First-principles data

Calculations on a vacancy on the Ge sublattice in zinc blende SiGe (space group F4̄3m, #216) (an ordered alloy, charge -3, spin 1/2, about C2v symmetry, nucleus: Ge with 4 Si at 2.40 to 2.47 Å, 2.47 Å from the atom with the most spin, mean of 4 alike) with PBEsol on HSE06 geometries (remark: a lower, rearranged state exists; the state is in doubt; the isotropic part lacks core polarization) yield an a_iso(⁷³Ge) of -3.63 MHz and an anisotropic ⁷³Ge hyperfine coupling constant b (A∥ = a + 2b) of -0.39 MHz.